First-principles data

formula, space group, system, functional, remark, result
Al₄CoO₈Zn, F4̄3m, absolute temperature 300 K, r2SCAN+U, -, cubic forces at classical thermal displacements percent of harmonic 13; four phonon percent of heat carrying phonons scattering 3; tunnelling percent of conductivity 3
TlBa2SbO6, Fm-3m, -, DFT-r2SCAN, has imaginary modes, most imaginary phonon frequency -108 cm-1
Gd₃O₇Ru, Cmc2₁, -, DFT-r2SCAN, -, "rms displacement at 298 K (O, a) 0.091 Å; rms displacement at 298 K (O, b) 0.109 Å; rms displacement at 298 K (O, c) 0.078 Å"
AsO₂, P1̄, absolute temperature 300 K, r2SCAN+rVV10, -, median free path (heat carriers) 41 nm; median speed (heat carriers) 2.4 km/s; median lifetime (heat carriers) 15 ps
BO₉WY₃, P6₃, -, DFT-r2SCAN, -, strongest Raman line 837 cm-1; strongest Raman line percent of area 23; strongest Raman line efficiency 110 ×10⁻⁹ per cm per sr; total Raman efficiency 480 ×10⁻⁹ per cm per sr; mean electronic permittivity 4.09
MgS₁₄Si₂Y₆, P3, -, DFT-r2SCAN, signs depend on the cell's orientation, piezoelectric strain coefficient (d11) 0.1 pC/N; piezoelectric strain coefficient (d14) 1.3 pC/N; piezoelectric strain coefficient (d15) 5.3 pC/N; piezoelectric strain coefficient (d22) 0.2 pC/N; piezoelectric strain coefficient (d31) 17.7 pC/N; piezoelectric strain coefficient (d33) -43.5 pC/N
La5V3O7S6, Pmmn, -, DFT-r2SCAN, -, theoretical band gap 0.0 eV
Ba2WO3F4, Cc, -, DFT-r2SCAN, -, largest shear thickness coupling k2 4.2 %; largest clamped film e31f 0.55 C/m²; largest harvesting figure 1.7 GPa
CuO₈ScW₂, P1̄, -, DFT-r2SCAN, -, electronic permittivity 5.88; refractive index 2.42; birefringence 0.442; reflectance below the gap 0.173; electronic polarisability 21.1 Å³ per formula unit; highest polar longitudinal frequency 911 cm-1
BaF₁₀Se₂, C2/c, conduction-band electrons, r2SCAN + SOC, -, Seebeck coefficient at 600 K (doping 1e+18 per cm³) -750 μV/K; Seebeck coefficient at 600 K (doping 1e+19 per cm³) -552 μV/K; Seebeck coefficient at 600 K (doping 1e+20 per cm³) -354 μV/K; Seebeck coefficient at 600 K (doping 1e+21 per cm³) -159 μV/K
B₂NiO₆Sr₂, C2/m, absolute temperature 300 K, r2SCAN+U, -, frequency below which heat is carried (50%) 70 cm-1; frequency below which heat is carried (90%) 221 cm-1
CdS, R3m, -, DFT-r2SCAN, signs depend on the cell's orientation, second-harmonic coefficient (d33) 14.0 pm/V; second-harmonic coefficient (d31) -7.33 pm/V; second-harmonic coefficient (d22) 4.07 pm/V
Ge₃Na₂P₃, C2/m, absolute temperature 300 K, DFT-r2SCAN, -, median speed (heat carriers along the worst direction) 0.98 km/s; median lifetime (heat carriers along the worst direction) 6.5 ps
ClRhTe, C2/m, absolute temperature 300 K, r2SCAN+rVV10, -, median speed (heat carriers along the worst direction) 0.75 km/s; median lifetime (heat carriers along the worst direction) 30 ps
fergusonite LuO₄Ta, C2/c, -, DFT-r2SCAN, -, rms displacement along one axis at 0 K (Lu) 0.029 Å; rms displacement along one axis at 0 K (Ta) 0.027 Å; rms displacement along one axis at 0 K (O) 0.054 Å
P₂Sc₃Te, P6₃/mmc, -, PBEsol + SOC, -, electron phonon coupling lambda 0.13; three lowest branches share of lambda 5 %; superconducting temperature 0.00 K; superconducting temperature anisotropic 0.00 K; Sommerfeld coefficient with phonon enhancement 4.3 mJ/(K² mol of formula units); states of both spins at Fermi level 0.27 per eV per atom